Simulation summary

| crystal | space group | case | theory | remark | result |
|---|---|---|---|---|---|
| tetragonal Mn2ZnO4 | I41/amd, tetragonal | start: r²SCAN | DFT (r2SCAN) | - | band gap of the r2SCAN starting point for G0W0 1.31 eV |
| hexagonal Sn6Co3V3Er | P6mm, hexagonal | - | r²SCAN | 4f moments left out; the magnetic order is undecided | total magnetic moment per atom 0.00 μ_B/atom |